Simulation summary

DFT (PBEsol) run on AuCuSb in #25, -1% equibiaxial strain in (001) finished: d_max from Au to its first coordination shell = 2.971 Å, strain along the (001) plane normal = 1.451 %
DFT-LDA run on AuSn4 in #68, -1.2% uniaxial strain parallel to [001] finished: d_max from Au to its first coordination shell = 2.868 Å, average strain perpendicular to the loading direction = 0.346 %
DFT (PBEsol) run on AuPb4 in #68 finished: d_max from Au to its first coordination shell = 2.999 Å
DFT (PBEsol) run on AuCu3Sn4 in #10, +1.5% uniaxial strain parallel to [100] finished: d_max from Au to its first coordination shell = 2.812 Å, average strain perpendicular to the loading direction = -0.407 %